Computed values

According to transition-state theory on ωB97M-V//r2SCAN+rVV10, the reaction MoO2Cl2 → MoO2Cl* + Cl* at a full inhibitor layer of (dimethylamino)trimethylsilane (bound by SiMe3(NMe2) + F* → C2H6N* + SiC3H9F; 2.5 per nm²) on amorphous HfO2 slab terminated by 6.7 F per nm² (supercell area 1.19 nm², p_gas = 10 Pa) (remark: not checked against measurements; from a constrained structure, not a true saddle; one patch of a glass that a learned potential made; the slab has a lower form; with estimated vibrations) has a log k (base 10, k in s⁻¹) for the surface reaction from the adsorbed state at 400 °C of 10.1.